Computed values

## wurtzite-derived Zn2PN3
r²SCAN results
remark: without LO-TO splitting
highest-frequency Γ mode without LO–TO splitting: 991 cm-1